Simulation summary

[one-shot HSE06 on r²SCAN+rVV10 orbitals and geometries] free-standing (112) slab of tetragonal (P42/nmc) HfO₂ with 8 cation layers, Miller indices refer to a 3.6 × 3.6 × 5.2 Å cell, 1×2 supercell, clean surfaces (remark: not checked against measurements; it may have no barrier to the lower form; only metastable; the k-mesh can miss a band edge): mean electron affinity χ of the two faces, referenced to the bulk conduction band minimum = 1.56 eV
[transition-state theory on r²SCAN+rVV10] amorphous SiO₂ surface with an OH density of 4.1 nm⁻², reaction O-H* + Mo(PhEt)2 → O-Mo(PhEt)(PhEt·H)* (Mo(PhEt)2 = bis(ethylbenzene)molybdenum) at a full inhibitor layer of trimethoxy(propyl)silane (bound by Si(nPr)(OMe)3 + H* → SiC5H13O2* + CH4O; 2.8 per nm²), less one molecule per cell,, in-plane cell area 1.45 nm², pressure of the gas 10 Pa (remark: not checked against measurements; a spectator ligand has slipped on or left its metal; an unconfirmed saddle; one patch of a glass that a learned potential made; the product can fall back, so it assumes a further step that takes 1 s; the slab has a lower form; with estimated vibrations): log10(r_net / s⁻¹) per site at 150 °C, competing reactions neglected = -19.0, log10(r_net / s⁻¹) per site at 250 °C, competing reactions neglected = -18.4, log10(r_net / s⁻¹) per site at 350 °C, competing reactions neglected = -17.9
[RPBE//r²SCAN+rVV10] surface-fluorinated α-Al₂O₃(0001), 15.3 F nm⁻², ligand transfer F* + SiCl2(CH3)2 → Cl* + SiFCl(CH3)2, which hands Cl to a top Al atom (originally bonded to 3 O and 3 F), surface unit cell of 1.37 nm² (remark: not checked against measurements; a surface atom is also pulled from its site; the product has a lower form): energy change of reaction, separated reactants to products after desorption = 1.97 eV, desorption energy of the product molecule = -0.13 eV
[r²SCAN+rVV10] 2×1 reconstruction of the clean Ge(001) surface, reaction BCl3(g) → BCl2* + Cl* (dissociative adsorption; the two halves go to neighbouring atoms of two dimers in one row) at whichever two nearby dimer atoms give the lowest path (bare Ge and bare Ge), surface cell area 2.56 nm²: interatomic distance of the newly created B-Ge bond in the reaction product = 2.05 Å, interatomic distance of the newly created Cl-Ge bond in the reaction product = 2.21 Å
[ωB97X-D3(BJ)] the gas-phase insertion GeH4 + SiCl2 → GeH3SiHCl2: length of the first reactant's germanium–hydrogen bond undergoing reaction = 1.53 Å, Mayer bond order in reactant 1 of the Ge–H bond involved in the reaction = 0.96, Hirshfeld partial charge on the Ge atom of the first reactant = 0.24 e
[r²SCAN + T-matrix and Boltzmann transport] diamond cubic silicon in Fd3̄m, Nb_{Si} center, defect charge +1, Nb in a relaxed off-site position, scattering by free carriers excluded, 1e20 defects per cm³ (remark: this method missed its lab check on dopants that give free carriers): relative reduction in κph (300 K) = 61 %, defect-induced thermal resistivity at room temperature = 9.4 m K/kW
[r²SCAN + T-matrix] 4H-silicon carbide, Pt_{C} center, 4H phase, carbon k position, uncharged (remark: not checked against measurements): ν_res for phonon scattering = 3.2 THz
[ωB97M-V/SMD//B3LYP-D4] the transition state in the aqueous cleavage of the Sn-O bond of Sn(OH)3-OSn(OH)3 (a cluster model of SnO2) by OH⁻, 4 further explicit waters, etchant at 1 mol/L, hydrolysis; at this point: Sn-O breaks: WBI(Sn–O_leaving) = 0.07, IAO charge on the central Sn atom = 1.93 e, IAO atomic charge on the departing O atom = -0.88 e
[HSE06] NiAs-type SnIr in P6₃/mmc (remark: not checked against measurements): Sharvin conductance per unit area through the (0001) plane = 0.580 ×10¹⁵ S/m², Sharvin conductance per unit area through the (101̄0) plane = 0.725 ×10¹⁵ S/m², Sharvin conductance per unit area through the (112̄0) plane = 0.713 ×10¹⁵ S/m², Sharvin conductance per unit area through the (101̄1) plane = 0.675 ×10¹⁵ S/m², ⟨G/A⟩ in the ballistic limit, averaged over all plane normals = 0.660 ×10¹⁵ S/m²
[rev-vdW-DF2] reaction Rh(EtCp)(cod)* + H* → Rh(cod)* + EtCpH* on Rh(211), EtCpH: 1-ethylcyclopentadiene, cod: 1,5-cyclooctadiene (remark: this method puts whole depositions too far uphill): reaction energy for separately adsorbed reactants and products = -1.38 eV
[r²SCAN+rVV10] a 6-atom Pt cluster on Al(111), unreacted with the surface (remark: this method missed its lab check; a larger cell may hold a lower, longer shape; rests on an intact structure that is metastable against reacting with the surface): energy of the heaped or upright form less the flat-lying form = 1.37 eV
[r²SCAN+rVV10//rev-vdW-DF2] O-transfer step from adsorbed CHCHO to the Co(0001) surface, CHCHO* → C₂H₂* + O* (remark: not checked against measurements): reaction energy for separately adsorbed reactants and products = -0.91 eV